DFT results

crystal	functional	remark	thermochemical threshold at 0 K [eV]
gas-phase Cr(CO)$_5$⁺ production via e⁻ + Cr(CO)$_5$(PH$_3$) → Cr(CO)$_5$⁺ + PH$_3$ + 2e⁻	ωB97M-V//ωB97X-D3(BJ)	not checked against measurements; far from the other functionals; the double hybrid and the other functionals disagree; a ground state's spin is unsure	8.84